Calculated properties

compound & space group & case & theory & remark & surface formation energy [J m⁻²] \\
\hline
monoclinic HgISbTe(010) surface & Cm, monoclinic & 10.6 Å slab & PET-OMat-S (machine-learned potential) & - & 0.3 \\
tetragonal ordered Ba$_{1.5}$Ca$_{0.5}$Mg(110) surface & P4/mmm, tetragonal & 9.0 Å slab & HISS+SOC & doubtful: it includes the strain energy of another functional's geometry & 0.4 \\
mitrofanovite Pt$_{3}$Te$_{4}$(11$\bar{2}$0) surface & - & 4.0 Å slab & PBEsol & - & 0.9 \\
triclinic HgS$_{2}$Sn(100) surface & P$\bar{1}$, triclinic & 11.2 Å slab & r²SCAN & - & 0.2 \\
tetragonal CaNiRuSi$_{2}$(100) surface & I$\bar{4}$m2, tetragonal & 7.9 Å slab & MACE-MPA-0 (machine-learned potential) & - & 1.5 \\
orthorhombic CoMoNi$_{2}$Si$_{5}$(010) surface & Imm2, orthorhombic & 5.7 Å slab & r²SCAN & - & 1.8 \\
Pd3In2As & Cmc21 & (100) surface, 11.6 Å film & PET-OMat-S (machine-learned potential) & doubtful: the cells may differ in a second way, such as a distortion that only some of them made, so their differences needn't come from the stated change & 0.8 \\
orthorhombic AlO$_{8}$ScTa$_{2}$(100) surface & Cmmm, orthorhombic & 9.7 Å slab & r²SCAN & - & 2.5 \\
Ag3Zn3In & P63/m & (0001) surface, 11.6 Å film & r²SCAN & - & 0.7 \\
tetragonal CaCo$_{2}$P$_{2}$(100) surface & P4/nmm, tetragonal & 11.5 Å slab & HSE06 & doubtful: it includes the strain energy of another functional's geometry & 1.2 \\
hexagonal C$_{2}$GaInV$_{4}$(11$\bar{2}$0) surface & P$\bar{6}$m2, hexagonal & 5.9 Å slab & PBEsol & - & 2.7 \\
tetragonal CuGe$_{2}$LaNi(100) surface & P4/nmm, tetragonal & 8.4 Å slab & LDA & doubtful: it includes the strain energy of another functional's geometry & 1.5 \\
tetragonal Cu$_{5}$ScY$_{4}$(110) surface & P4/mmm, tetragonal & 9.6 Å slab & LDA & doubtful: it includes the strain energy of another functional's geometry & 1.3 \\
MoPt5Cu4 & P4/mmm & (101) surface, 10.9 Å film & MACE-MPA-0 (machine-learned potential) & - & 1.9 \\
BiAlO3 & Pcca & (001) surface, 4.9 Å film & HSE06 & - & 1.0 \\
monoclinic Co$_{2}$Ga$_{4}$Zr$_{3}$(110) surface & C2/m, monoclinic & 14.9 Å slab & HSE06 & doubtful: it includes the strain energy of another functional's geometry & 1.9 \\
MoPt8 & I4/mmm & (110) surface, 11.8 Å film & MEAM (force field) & - & 2.2 \\
orthorhombic In$_{2}$P$_{4}$Sr$_{3}$(001) surface & Pnnm, orthorhombic & 6.4 Å slab & HSE06 & - & 0.9 \\
KNaSmNbO5 & P4/nmm & (100) surface, 11.3 Å film & PBEsol & - & 0.8 \\
orthorhombic HfIn$_{2}$(010) surface & Cmmm, orthorhombic & 6.7 Å slab & AM05 & doubtful: it includes the strain energy of another functional's geometry & 1.4 \\
orthorhombic Ga$_{2}$LaZn$_{5}$(010) surface & Immm, orthorhombic & 14.1 Å slab & MACE-MPA-0 (machine-learned potential) & - & 0.9 \\
trigonal Cd$_{2}$CsP$_{2}$Rb(11$\bar{2}$0) surface & P$\bar{3}$m1, trigonal & 4.4 Å slab & PBEsol & - & 0.4 \\
rhombohedral potassium hexafluorobromate (KBrF$_{6}$) & R$\bar{3}$m, rhombohedral & (11$\bar{2}$0) surface plane, 11.5 Å slab & optPBE-vdW & doubtful: it includes the strain energy of another functional's geometry & 0.2 \\
Cu2GeSe3 & Cmc21 & (100) surface, 17.5 Å film & PBEsol & - & 0.3 \\